W2La3N7 (space group I4/mmm, no. 139) was studied in r2SCAN, where its magnetic moment equals 0.0 μB/atom.

Within PBEsol, NbNaTe2 (space group P63/mmc, no. 194) is found to have a magnetic moment of 0.0 μB/atom.

CoPdAs (space group P-62m) was studied in r2SCAN, where its magnetic moment equals 0.0 μB/atom.

Within r2SCAN+rVV10, K6F7 (space group P-1) is found to have a magnetic moment of 0.0 μB/atom.

TaNa3S4 (space group P-43m, no. 215) was studied in r2SCAN+rVV10, where its magnetic moment equals 0.0 μB/atom.

Within r2SCANh, PtLi2H4 (space group I4/mmm, no. 139) is found to have a magnetic moment of 0.0 μB/atom.

Mn2GeO6 (space group P-421m, no. 113) was studied in r2SCAN, where its magnetic moment equals 0.0 μB/atom.

Within PBE, Zr2InN (space group P63/mmc) is found to have a magnetic moment of 0.0 μB/atom.

Co3Sb4O6F6 (space group I-43m) was studied in r2SCAN, where its magnetic moment equals 0.0 μB/atom.

BiAgCs2 (space group Cmcm, no. 63) was studied in r2SCAN+rVV10, where its magnetic moment equals 0.0 μB/atom.

Within r2SCAN, Heusler LiAg2Sn (space group Fm-3m) is found to have a magnetic moment of 0.0 μB/atom.

VSr3O4F (space group I4/mcm, no. 140) was studied in PBE, where its magnetic moment equals 0.2 μB/atom.

Nb3Si (space group Pnma, no. 62) was studied in r2SCAN, where its magnetic moment equals 0.0 μB/atom.

Within r2SCAN+U, CrFeCsO4 (space group Pna21, no. 33) is found to have a magnetic moment of 0.4 μB/atom.

GaGeTe (space group R-3m) was studied in r2SCAN+rVV10, where its magnetic moment equals 0.0 μB/atom.

Cd4CsSb3 (space group P4/mmm, no. 123) was studied in r2SCAN+rVV10, where its magnetic moment equals 0.0 μB/atom.

Within r2SCAN+U, PdCoCl4 (space group P21/m, no. 11) is found to have a magnetic moment of 0.0 μB/atom.

rutile MnF2 was studied in r2SCAN+rVV10, where its magnetic moment equals 0.0 μB/atom.

Within r2SCAN, ZnGdCsO3 (space group Cmcm, no. 63) is found to have a magnetic moment of 0.0 μB/atom.

Pt4Cd3Zn (space group P4/mmm) was studied in r2SCAN, where its magnetic moment equals 0.0 μB/atom.

NaMgI3 (space group C2/c) was studied in r2SCAN, where its magnetic moment equals 0.0 μB/atom.

Within PBE, PbSe (space group R3m) is found to have a magnetic moment of 0.0 μB/atom.

O'3-NiNaO2 (space group C2/m, no. 12) was studied in HSE06, where its magnetic moment equals 0.2 μB/atom.

Within r2SCAN, Ni3V2Ta4Si3 (space group Amm2, no. 38) (remark: the magnetic order is undecided) is found to have a magnetic moment of 0.0 μB/atom.